Simulation summary

1. wurtzite InN (P63mc, No. 186), B-on-In substitution, charge +1, 1 unpaired electron, B relaxed off the site: hybrid DFT (HSE06) (remark: from a small supercell, whose images affect the defect strongly) length of each of the 3 shortest B–N contacts, counting neighbors of B and of its unrelaxed position 1.54 Å, B–N stretching force constant for the 3 nearest N atoms among the neighbors of B and of its initial site 8.7 eV/Å², distance r(B–N) to the 4th nearest N (counting atoms neighbouring B or its site before relaxation) 3.22 Å, radial force constant for the 4th shortest B–N contact (counting N atoms neighbouring B or its unrelaxed site) -0.3 eV/Å²